Computed values

A copper-on-zinc substitution in monoclinic ordered Mg0.75Zn0.25O in No. 12 (1 of 4 replaced) was studied in SevenNet-l3i5 (machine-learned potential), where its ΔE_sub equals 2.0 eV.
A niobium-on-tantalum substitution in monoclinic Ta2O2F3 in No. 15 (1 of 8 replaced) was studied in PET-OMAD-S (machine-learned potential), where its ΔE_sub equals -0.2 eV.
Within LDA, an indium-on-tin substitution (site 1 of 2) in orthorhombic ordered Sn0.75Ge0.25O2 in No. 71 (1 of 6 replaced) (remark: doubtful: it includes the strain energy of another functional's geometry) is found to have a ΔE_sub of 2.5 eV.
A cadmium-on-magnesium substitution in tetragonal Mg2Ag in No. 139 (1 of 18 replaced) was studied in PBE (remark: doubtful: it includes the strain energy of another functional's geometry), where its ΔE_sub equals 0.0 eV.